Simulation summary

orthorhombic CaGeO3 perovskite, zinc-on-germanium substitution, substitution level 1/8 by DFT-r2SCAN -> substitution energy E_sub 4.35 eV
AgAu4Pt [Cmc21], (010) surface, 7.4-Å-thick slab by DFT-HSE06 (remark: doubtful: the cells may differ in a second way, such as a distortion that only some of them made, so their differences needn't come from the stated change) -> near-Fermi-level density of states (DOS, window half-width ≈ 0.2 eV) 0.306 states/eV per atom
Cu3GaZr2 [Fmmm] by PET-OMat-S (machine-learned potential) -> formation energy -0.28 eV/atom
Ga2RuSc6 [P-62m] by BEEF-vdW (remark: doubtful: it includes the strain energy of another functional's geometry) -> formation energy -0.44 eV/atom
4H-Ag [P63/mmc], Hf substituting for Ag (site 1 of 2), 1 in 36 by BEEF-vdW -> near-Fermi-level density of states (DOS, window half-width ≈ 0.4 eV) 0.316 states/eV per atom
NiAs-type NiPo, (10-10) surface, 10.8-Å-thick slab by HSE12s (remark: doubtful: it includes the strain energy of another functional's geometry) -> surface energy σ 0.40 J m-2
ordered PdSe0.5S1.5 [P21], (100) surface, 5.8-Å-thick slab by DFT-PBEsol -> valence band maximum below the vacuum level 5.35 eV
B6P5Sb [Cm], neutral copper at an interstitial site, periodic cell with 48 atoms by DFT-r2SCAN -> maximum host-atom displacement 0.117 Å
Ba3Cl4EuH4 [I4mm] by DFT-PBEsol -> magnetic moment 0.58 μ_B/atom
AlIrRhTi [Imm2] by DFT-r2SCAN -> volume per atom 14.1 Å³ per atom
Mg2Y [I41/amd], (001) surface, 20.6-Å-thick slab by SevenNet-0 (machine-learned potential) -> surface energy σ 0.65 J m-2
Ag8Cu [P-31m] by DFT-PBEsol -> lowest q = 0 optical phonon frequency ν_opt (minus sign if imaginary) 64.02 cm-1
Ti2Ir6B [Fm-3m], V substituting for Ti, 1 in 8 by DFT-HSE06 -> substitution energy E_sub 2.10 eV
Ag6Mg8Sn [R-3] by DFT-PBEsol (remark: without LO-TO splitting) -> maximum zone-center phonon frequency (no LO-TO splitting) 274 cm-1
Ir6MoTa5 [Amm2], distant pair by DFT-PBEsol -> near-Fermi-level density of states (DOS, window half-width ≈ 0.4 eV) 0.733 states/eV per atom, pair interaction energy (negative = attractive) 0.042 eV
Cs2PtF4Cl2 [I4/mmm], (100) surface, 13.9 Å film by DFT-HSE06 -> surface energy σ 0.13 J m-2